Q: What does DFT-PBE give for a (001)-oriented surface of B33 NiZr (space group Cmcm, orthorhombic) (4.1-Å-thick slab)?
A: The average nearest-neighbor distance is 2.497 Å, the slab thickness between the outermost nuclei is 1.869 Å and the shortest interatomic distance is 2.497 Å.

Q: What does DFT (LDA) give for the (110) surface of HfTi2N2O (space group I4mm) (8.6 Å film)?
A: The average nearest-neighbor distance is 2.068 Å, the slab thickness between the outermost nuclei is 6.686 Å and the shortest interatomic distance is 1.996 Å.

Q: What does DFT-PBE give for a (11-20) film of Ag (about 7 Å thick, with Cu for the outermost Ag)?
A: The average nearest-neighbor distance is 2.580 Å, the thickness d from the bottommost to the topmost atom is 5.101 Å and the distance from a substituted site to the nearest host atom in the film is 2.559 Å.

Q: What does rev-vdW-DF2 give for a sheet of FeOCl (space group Pmmn) (2 layers) (remark: not the ground state)?
A: The average nearest-neighbor distance is 2.049 Å, the thickness d from the bottommost to the topmost atom is 12.98 Å and the mean spacing of neighbouring layers is 7.828 Å.